Relaxed structures from a DFT study of interstitial Ge near the interface of HfO2/SiO2 on Si0.75Ge0.25(001) strained to Si

They can include metastable forms and reference structures, such as a clean host or a free molecule. Learned potentials proposed many of the starting structures, and made any amorphous part.

A periodic cell (Ge45H8Hf66O260Si200, charge +2), relaxed in HSE06:
579
Lattice="10.8885 10.8885 0 -10.8885 10.8885 0 1.0626 -0.3853 38.1647" pbc="T T T"
O -2.579 8.122 0.137
O 2.847 13.636 0.095
O -8.058 13.652 0.089
O -2.576 19.035 0.135
Si -1.466 9.298 0.215
Si -6.852 14.734 0.238
Si 4.042 14.745 0.234
Si -1.4 20.161 0.208
Si 1.595 1.728 0.343
Si -6.821 9.386 0.286
Si 1.578 12.656 0.337
Si 2 17.946 0.294
Si -3.697 6.976 0.417
Si 1.916 7.053 0.443
Si 4.099 9.447 0.434
Si -3.655 17.866 0.405
Si -1.76 3.557 0.505
Si -3.402 12.696 0.506
Si 7.487 12.678 0.505
Si -1.755 14.454 0.502
Si 0.251 19.026 1.508
Ge -5.311 8.179 1.644
Si 0.175 8.181 1.556
Ge -8.06 10.936 1.557
Si 8.514 10.933 1.643
Ge 2.777 10.984 1.604
Si -5.222 13.664 1.632
Si 5.671 13.662 1.624
Si 3.06 16.389 1.644
Ge -2.598 5.377 1.745
Si 3.055 5.476 1.69
Ge 5.62 8.156 1.684
Si -2.411 10.946 1.667
Ge 0.056 2.742 1.77
Ge 0.056 13.655 1.784
Ge -2.575 16.275 1.752
Si -6.6 12.254 2.947
Ge 1.528 4.184 3.034
Si -1.104 6.766 2.989
Si -9.374 9.521 2.981
Si 1.513 9.516 3.016
Ge -3.892 9.605 2.994
Ge 7.037 9.621 3.005
Si 4.303 12.27 2.966
Ge 1.553 15.106 3.011
Si -1.067 17.678 2.966
Si -6.562 6.797 3.117
Si 4.325 6.799 3.143
Si -3.98 14.987 3.143
Si -1.129 1.285 3.187
Si -3.985 4.088 3.152
Si -1.128 12.18 3.183
Si -2.549 2.711 4.433
Si -7.983 8.198 4.376
Ge -2.499 8.155 4.367
Si 2.908 8.194 4.404
Si -5.287 10.931 4.393
Si 5.609 10.927 4.396
Ge -7.955 13.608 4.376
Si -2.55 13.604 4.433
Ge 2.925 13.626 4.372
Ge -2.474 19.035 4.364
Si -5.249 5.471 4.525
Si 0.188 5.503 4.462
Si -10.633 10.838 4.481
Si 0.24 10.848 4.496
Si -5.241 16.351 4.537
Si 0.194 16.395 4.451
Si 1.58 1.359 5.817
Si -1.169 4.089 5.794
Si 4.252 4.098 5.798
Si -3.859 6.824 5.837
Si 1.556 6.848 5.774
Si 7.038 6.829 5.835
Si -6.615 9.546 5.777
Si -1.157 9.512 5.789
Si 4.282 9.55 5.788
Si -3.919 12.258 5.758
Si 1.585 12.255 5.816
Si 6.973 12.257 5.764
Si -1.163 14.984 5.786
Si 4.254 14.993 5.795
Si 1.562 17.744 5.76
Si -1.145 20.405 5.785
Ge -2.541 10.892 7.143
Ge 8.353 10.888 7.142
Si 0.204 2.73 7.168
Si -2.49 5.469 7.185
Ge 2.9 5.476 7.173
Ge 0.175 8.149 7.188
Si -5.24 8.196 7.173
Si 5.655 8.193 7.177
Si -7.931 10.926 7.179
Si 2.958 10.931 7.182
Ge -5.279 13.604 7.158
Si 0.201 13.622 7.166
Ge 5.607 13.607 7.155
Si -2.486 16.356 7.183
Ge 2.898 16.369 7.167
Ge 0.181 19.035 7.183
Si -1.157 1.367 8.528
Si -6.577 6.817 8.545
Si 4.314 6.816 8.547
Si -1.157 12.257 8.527
Ge -3.899 4.119 8.554
Si 1.534 4.102 8.556
Si -1.173 6.795 8.607
Si -3.888 9.536 8.565
Si 7.004 9.536 8.567
Ge -9.326 9.567 8.556
Ge 1.563 9.569 8.557
Si -6.602 12.256 8.593
Si 4.288 12.259 8.594
Ge -3.896 15.008 8.553
Si 1.535 14.993 8.552
Si -1.17 17.685 8.604
Si 2.942 2.792 9.905
Si -2.536 8.185 9.946
Si 8.355 8.183 9.946
Si -5.203 10.915 9.94
Si 0.138 10.894 9.917
Si 5.686 10.915 9.939
Si 11.027 10.892 9.917
Si 2.94 13.683 9.904
Si 0.201 5.445 9.956
Si -5.268 5.471 9.951
Si 5.623 5.47 9.952
Ge -7.927 8.171 9.962
Ge 2.962 8.171 9.961
Ge -2.533 13.584 9.957
Ge 8.355 13.583 9.956
Si 0.201 16.334 9.955
Si 1.546 1.394 11.13
Si 1.546 12.285 11.13
Si -1.191 4.112 11.286
Si -3.912 6.832 11.282
Si 1.556 6.805 11.33
Si 6.978 6.832 11.283
Si -6.517 9.555 11.29
Si 4.372 9.556 11.289
Si -1.19 15 11.287
Si 1.556 17.693 11.33
Si 4.3 4.112 11.358
Si -1.202 9.545 11.353
Si 9.688 9.544 11.353
Si -3.893 12.229 11.401
Si 6.996 12.229 11.401
Si 4.299 15.002 11.358
Ge 0.166 2.655 12.544
Ge -7.936 10.991 12.503
Ge 2.952 10.992 12.503
Ge 0.165 13.544 12.546
Ge -2.565 5.478 12.685
Si 2.972 5.535 12.706
Si 0.199 8.18 12.679
Ge -2.564 16.365 12.687
Si 2.971 16.423 12.707
Si 0.199 19.067 12.68
Ge -5.206 8.189 12.753
Ge 5.683 8.19 12.752
Si -2.558 10.862 12.803
Si 8.331 10.861 12.803
Si -5.235 13.62 12.762
Si 5.653 13.62 12.761
Ge 1.558 4.074 13.88
Si -9.25 9.591 13.868
Si 1.638 9.592 13.867
Ge 1.558 14.962 13.882
Si -1.156 6.85 14.069
Si -6.609 12.218 14.068
Si -1.124 12.202 14.062
Si 4.28 12.219 14.068
Si 9.765 12.203 14.061
Si -3.912 14.993 14.15
Si 6.977 14.994 14.147
Si -1.156 17.737 14.07
Si -6.657 6.913 14.186
Si 4.231 6.914 14.185
Ge -3.858 9.52 14.351
Ge 7.03 9.52 14.351
Si 2.632 2.498 15.225
Si 0.015 5.21 15.219
Si 2.632 13.386 15.227
Si 0.014 16.097 15.222
Si 0.544 0.174 15.292
Si -2.188 2.969 15.305
Si -7.637 8.77 15.343
Si 3.251 8.771 15.342
Si 0.544 11.062 15.293
Si -2.188 13.856 15.309
Si -5.049 5.756 15.445
Si 5.839 5.757 15.445
Si -5.84 10.421 15.388
Si 5.048 10.421 15.388
Si -2.641 7.826 15.629
Si 8.247 7.826 15.629
O 1.557 1.377 15.728
O 1.558 12.264 15.729
O -1.086 4.101 15.776
O -1.087 14.988 15.779
O -3.827 6.744 15.885
O 7.061 6.744 15.885
H 0.776 5.817 16.33
H 0.775 16.705 16.332
O 3.058 3.297 16.569
O -2.732 13.089 16.645
O 8.156 13.093 16.64
O 3.059 14.183 16.573
O 0.302 10.24 16.695
O 0.302 21.129 16.694
O 2.473 8.646 16.812
H -5.6 10.85 16.796
H 5.288 10.85 16.795
O 2.473 19.534 16.812
O 5.124 5.392 16.863
O 5.127 16.276 16.863
O -1.991 8.067 17.121
O -1.992 18.956 17.122
Si 1.276 9.359 17.666
Si 1.276 20.248 17.666
Si 2.586 3.38 18.11
Si -3.031 13.601 18.148
Si 7.859 13.6 18.145
Si 2.587 14.268 18.113
O -4.422 14.423 18.064
O 6.465 14.417 18.069
O 1.066 3.979 18.224
O -0.848 5.911 18.16
O 1.066 14.867 18.226
O -0.848 16.799 18.161
Si 5.309 4.64 18.269
Si 5.311 15.527 18.271
Si -1.096 7.497 18.356
O 0.332 8.251 18.368
Si -1.096 18.386 18.356
O 0.332 19.139 18.368
O -1.667 3.471 18.629
O -1.668 14.36 18.631
O -8.22 12.792 18.733
O 2.667 12.793 18.739
O 3.821 4.214 18.779
Si -0.388 4.485 18.794
O -8.926 10.261 18.82
O 1.963 10.261 18.82
O 3.822 15.103 18.781
Si -0.389 15.374 18.795
O -3.414 12.378 19.106
O 7.482 12.369 19.096
O -4.947 5.565 19.444
O 5.937 5.565 19.444
Si -8.833 11.641 19.661
Si 2.055 11.639 19.664
O -1.868 7.739 19.79
O -1.866 18.628 19.792
O 0.552 1.257 20.032
O 0.55 12.141 20.037
O -4.228 10.071 20.124
O 6.666 10.067 20.12
O -0.176 4.712 20.369
Si -3.362 11.429 20.396
Si 7.531 11.427 20.39
O -0.177 15.6 20.369
O -1.773 11.129 20.611
O 9.12 11.132 20.614
Si -4.516 5.181 20.956
O -7.972 11.465 21.012
O 2.915 11.461 21.015
Si -4.522 16.067 20.956
Si -0.501 1.022 21.204
O -3.075 4.533 21.25
Si -0.506 11.906 21.206
O -3.079 15.422 21.25
Si -1.694 7.978 21.384
Hf -4.896 8.787 21.439
Hf 5.992 8.786 21.434
Si -1.697 18.866 21.386
O -5.622 15.04 21.592
O 5.268 15.045 21.59
O 6.354 6.647 21.664
O -4.527 6.65 21.663
O 3.243 5.757 21.835
O -0.539 8.94 21.781
O -3.829 12.097 21.783
O 7.056 12.1 21.772
O 3.239 16.648 21.828
O -0.549 19.833 21.79
Hf -1.182 4.457 21.974
Hf -1.186 15.341 21.972
O -0.859 2.404 22.052
O -6.737 8.228 22.053
O 4.153 8.226 22.072
O -0.864 13.289 22.051
O -1.573 6.567 22.234
O -3.047 8.544 22.193
O 7.835 8.54 22.191
O -1.575 17.453 22.233
O 2.835 3.149 22.327
O 1.555 7.704 22.314
O 2.84 14.037 22.324
Si 3.878 15.256 22.346
O 1.553 18.598 22.308
Si 3.878 4.364 22.352
O 0.169 0.28 22.484
Si 3.011 7.182 22.539
O 0.156 11.162 22.488
Si 3.01 18.077 22.529
O -5.469 10.246 22.728
O 5.415 10.249 22.717
Hf -7.769 11.924 22.915
Hf 3.123 11.923 22.917
O 0.38 4.802 23.308
Hf 0.697 9.235 23.286
O 0.378 15.687 23.301
Hf 0.697 20.126 23.286
O -8.292 9.962 23.442
O 2.593 9.961 23.442
Hf -3.322 6.624 23.475
Hf -3.326 17.504 23.472
Hf -4.318 11.731 23.667
Hf 6.569 11.736 23.655
O -6.013 12.813 23.721
O 4.88 12.818 23.722
O 1.582 1.821 23.887
O 1.579 12.708 23.877
O 3.835 4.587 24.011
O -4.427 4.999 23.988
O 3.834 15.482 24.004
O -4.432 15.882 23.995
Hf -0.456 1.545 24.092
O -2.042 4.859 24.108
Hf -0.459 12.43 24.093
O -2.045 15.743 24.103
O 3.337 7.196 24.213
O -5.016 7.596 24.21
O 5.872 7.589 24.217
O -2.49 12.865 24.161
O 8.398 12.868 24.153
O 3.339 18.093 24.204
Hf 1.835 3.83 24.33
Hf -6.446 9.186 24.275
Hf 4.445 9.181 24.267
Hf 1.836 14.717 24.322
O 0.567 7.829 24.822
O 0.565 18.717 24.817
Hf -0.472 6.032 24.878
O -2.172 7.433 24.937
O -0.251 10.614 24.893
O 10.637 10.617 24.886
Hf -0.47 16.918 24.868
O -2.172 18.318 24.928
O -4.673 10.149 25.047
O 6.217 10.15 25.029
Hf 5.031 16.8 25.144
Hf 5.031 5.907 25.154
O -7.182 11.216 25.238
O 3.707 11.219 25.229
Hf -3.394 14.487 25.173
Hf 7.497 14.491 25.167
O 0.105 3.062 25.415
O 0.107 13.948 25.411
O 1.364 5.482 25.616
O 1.364 16.369 25.605
O -4.328 12.562 25.677
O 6.567 12.556 25.677
Hf -6.365 13.073 25.849
Hf 4.528 13.077 25.85
O 2.704 13.893 26.045
O 2.702 3.012 26.06
O -5.31 14.89 26.112
O 5.58 14.89 26.096
Hf 2.147 7.313 26.164
O -7.187 8.769 26.18
O 3.7 8.769 26.176
Hf 2.148 18.202 26.157
O -4.2 6.267 26.49
O 6.688 6.267 26.497
O 3.745 6.019 26.68
O -2.278 9.759 26.677
O 8.614 9.76 26.663
O 3.744 16.907 26.665
O -1.11 5.994 26.761
O -1.112 16.878 26.752
Hf -2.595 7.572 26.93
Hf 8.305 7.569 26.917
Hf -0.361 10.425 26.938
Hf 10.531 10.428 26.935
Hf -4.06 10.638 26.899
Hf 6.845 10.659 26.87
O 1.454 0.773 27.024
O 1.275 9.116 27.034
Hf 3.021 10.472 27.049
O 1.453 11.659 27.026
O 1.277 20.008 27.027
O -2.911 3.745 27.069
Hf -7.87 10.467 27.064
O -2.91 14.634 27.074
O -0.963 1.453 27.201
O -0.96 12.338 27.206
Hf 0.93 2.711 27.303
Hf 0.93 13.599 27.297
O -6.209 11.804 27.512
O 4.683 11.794 27.507
O -4.384 8.822 27.719
O 6.499 8.836 27.689
Hf -4.389 4.914 28.046
Hf -4.383 15.8 28.052
O 1.928 6.891 28.232
O -0.918 7.921 28.185
O 1.926 17.782 28.218
O -0.918 18.811 28.17
O -3.636 12.022 28.335
O 7.249 12.017 28.338
O -0.51 3.906 28.362
O -0.507 14.791 28.358
O 2.226 3.788 28.498
Hf -2.022 13.379 28.53
Hf 8.864 13.38 28.531
O 2.228 14.671 28.473
Hf 3.375 5.466 28.649
O 4.893 14.567 28.633
Hf 3.366 16.36 28.642
O -2.87 6.159 28.704
O -5.996 14.587 28.661
O -2.867 17.051 28.705
Hf -0.94 5.851 28.892
Hf -0.934 16.741 28.888
O -5.682 6.395 29.001
O 5.207 6.412 29.007
O -8.123 9.703 29.031
O 2.769 9.706 29.025
O -0.269 10.316 29.037
O 10.612 10.319 29.024
Hf 0.824 8.499 29.127
Hf 0.824 19.392 29.125
Hf -5.302 12.764 29.349
Hf 5.586 12.774 29.339
O 0.913 1.857 29.53
Hf -5.121 8.326 29.543
Hf 5.78 8.348 29.488
O 0.921 12.743 29.548
O -3.601 14.334 29.568
O 7.282 14.339 29.562
O -5.492 10.476 29.804
O 5.379 10.456 29.821
O -7.163 12.387 30.066
O 3.719 12.385 30.052
O 0.161 6.931 30.287
Hf 2.354 13.867 30.35
O 0.166 17.818 30.266
Hf 2.348 2.945 30.352
O -1.631 12.738 30.428
O 9.254 12.748 30.425
O -3.514 8.202 30.542
O 7.378 8.243 30.499
O 2.883 15.99 30.532
O 2.883 5.135 30.562
Hf -7.284 10.35 30.675
Hf 3.575 10.388 30.657
Hf -0.007 11.362 30.738
Hf 10.879 11.357 30.737
O -1.36 4.63 30.921
O -1.351 15.511 30.915
O 4.385 8.436 31.025
O 0.897 20.236 31.039
O -6.474 8.471 31.054
O 0.922 9.331 31.051
O -5.04 13.371 31.409
O 5.846 13.363 31.397
Hf -2.957 14.1 31.544
Hf 7.912 14.109 31.544
O 1.938 0.836 31.763
O 1.058 3.675 31.824
O 1.969 11.668 31.778
O 1.066 14.554 31.825
Si -0.321 4.472 32.129
Si -3.197 8.4 32.107
Si 7.725 8.417 32.06
Si -0.304 15.363 32.123
O 3.506 3.388 32.232
O -3.821 4.905 32.242
O 3.509 14.258 32.214
O -3.816 15.795 32.233
Hf 0.239 7.849 32.282
O -1.722 18.724 32.344
Hf 0.277 18.736 32.287
O -1.731 7.854 32.384
O -1.017 10.948 32.441
O 9.866 10.97 32.434
O 2.394 18.091 32.418
O 2.409 7.197 32.506
O -3.444 9.941 32.495
O 7.452 9.944 32.481
Hf 2.482 5.154 32.586
Hf 2.519 16.063 32.613
Si -6.063 13.474 32.674
Si 4.829 13.474 32.669
O 0.351 5.794 32.767
O -3.071 12.581 32.796
O 7.807 12.588 32.8
O 0.35 16.683 32.767
O -4.391 7.571 32.924
O 6.499 7.581 32.857
Hf 4.125 7.946 32.934
O -7.672 9.829 32.856
O 3.269 9.801 32.915
Hf -6.832 7.941 33.115
Si -2.485 11.119 33.089
Si 8.402 11.128 33.086
Si -8.152 11.346 33.148
O -6.65 12.006 33.056
O 4.262 11.993 33.051
O 4.723 16.821 33.094
O -1.11 3.565 33.248
Si -4.52 5.918 33.248
Si 6.411 5.933 33.234
O 4.754 5.956 33.187
Si 2.769 11.33 33.168
O -1.112 14.453 33.236
O -5.468 14.188 34.018
O 5.423 14.188 34.01
O 0.338 8.628 34.127
O 0.306 19.597 34.081
O 1.912 0.759 34.466
O 1.934 11.631 34.478
O 2.383 5.187 34.6
O 2.439 16.074 34.575
O -3.712 5.816 34.664
O -2.634 10.945 34.715
O 8.25 10.937 34.709
O -3.673 16.759 34.652
Si -0.911 3.407 34.903
Si -0.9 14.296 34.888
O 3.432 18.48 34.974
O 3.532 7.52 35.169
O 0.62 13.738 35.231
O 0.617 2.862 35.251
O -1.261 4.887 35.443
O -1.643 7.431 35.419
O -2.097 13.379 35.431
O 8.79 13.366 35.438
O -1.241 15.777 35.432
O -1.602 18.346 35.406
O 3.469 2.523 35.498
O 3.481 13.4 35.494
Si -5.795 13.659 35.538
Si 5.105 13.663 35.535
Si -0.106 19.026 35.52
Si 1.944 1.919 35.601
Si -2.423 6.024 35.631
Si 2.332 6.401 35.604
Si -0.174 8.125 35.553
Si 1.955 12.818 35.593
Si -2.36 16.941 35.616
Si 2.453 17.323 35.596
Si -3.083 12.118 35.726
Si 7.795 12.108 35.721
O 6.185 12.433 35.664
O -4.696 12.458 35.697
O 0.953 17.866 35.88
O 0.912 6.977 36.011
Ge 4.87 6.952 36.428
O -0.111 9.211 36.783
O 5.436 14.648 36.793
O -5.492 14.69 36.785
O -0.063 20.088 36.778
O 1.866 1.224 37.057
O 3.019 5.949 37.056
O -3.034 5.964 37.129
O 1.861 12.123 37.053
O 2.848 16.747 37.067
O -3.011 16.877 37.107
H -5.106 9.576 37.245
O 8.094 11.642 37.229
O -2.77 11.653 37.229
H 5.732 9.496 37.281
H -0.199 14.502 37.347
H -0.202 3.615 37.353
O -6.872 7.907 37.978
O 4.041 7.887 37.998
